compound	system	method	electron affinity [eV]
gadolinia	(0001)-oriented slab, about 12 Å thick	PBEsol	2.9